Compound; Space group; Functional; Atomic volume [Å³ per atom]
trigonal Sr₄Ta₂O₉ (strontium tantalum oxide); P321; r²SCAN; 15.0